Simulation summary

At the r2SCAN+rVV10 level, 44.9In<sub>2</sub>O<sub>3</sub>–36.2ZnO–18.8SiO<sub>2</sub> glass (mol%) (remark: a learned potential made the glass) shows a mass density (ρ) of 5.977 g cm⁻³, an elastic modulus of 101 GPa, a cation coordination number (mean) of 5.06, a bond length averaged over all bonds of 2.067 angstrom and a ΔE<sub>form</sub> of -1.91 eV per atom.
According to r2SCAN+rVV10, Si<sub>26</sub>Se<sub>62</sub>Te<sub>12</sub> glass (remark: a learned potential made the glass) has a mass density (ρ) of 3.708 g cm⁻³, an elastic modulus of 12.8 GPa, a mean coordination number of 2.54, a bond length averaged over all bonds of 2.348 angstrom and a ΔE<sub>form</sub> of -0.291 eV per atom.
At the r2SCAN+rVV10 level, amorphous La56Zr25Al19 oxide (remark: a learned potential made the glass) shows a mass density (ρ) of 5.501 g cm⁻³, an elastic modulus of 89.1 GPa, a cation coordination number (mean) of 6.09, a bond length averaged over all bonds of 2.304 angstrom and a ΔE<sub>form</sub> of -3.62 eV per atom.
According to r2SCAN+rVV10, amorphous Si86Zn14 oxide (remark: a learned potential made the glass) has a mass density (ρ) of 2.505 g cm⁻³, an elastic modulus of 66.0 GPa, a cation coordination number (mean) of 3.94, a bond length averaged over all bonds of 1.662 angstrom and a ΔE<sub>form</sub> of -2.81 eV per atom.
According to r2SCAN+rVV10, amorphous Ge41As13Te25S21 (remark: a learned potential made the glass) has a mass density (ρ) of 4.682 g cm⁻³, an elastic modulus of 30.0 GPa, a mean coordination number of 2.97, a bond length averaged over all bonds of 2.513 angstrom and a ΔE<sub>form</sub> of -0.0266 eV per atom.
At the r2SCAN+rVV10 level, 69.5In<sub>2</sub>O<sub>3</sub>–22ZnO–8.5GeO<sub>2</sub> glass (mol%) (remark: a learned potential made the glass) shows a mass density (ρ) of 6.623 g cm⁻³, an elastic modulus of 109 GPa, a cation coordination number (mean) of 5.36, a bond length averaged over all bonds of 2.127 angstrom and a ΔE<sub>form</sub> of -1.75 eV per atom.
According to r2SCAN+rVV10, 74.2TiO<sub>2</sub>–18.2Al<sub>2</sub>O<sub>3</sub>–7.5Ta<sub>2</sub>O<sub>5</sub> glass (mol%) (remark: a learned potential made the glass) has a mass density (ρ) of 4.323 g cm⁻³, an elastic modulus of 124 GPa, a cation coordination number (mean) of 5.30, a bond length averaged over all bonds of 1.908 angstrom and a ΔE<sub>form</sub> of -3.23 eV per atom.
According to r2SCAN+rVV10, As<sub>31</sub>Ga<sub>17</sub>Te<sub>29</sub>Se<sub>23</sub> glass (remark: a learned potential made the glass) has a mass density (ρ) of 5.047 g cm⁻³, an elastic modulus of 24.2 GPa, a mean coordination number of 2.83, a bond length averaged over all bonds of 2.541 angstrom and a ΔE<sub>form</sub> of -0.156 eV per atom.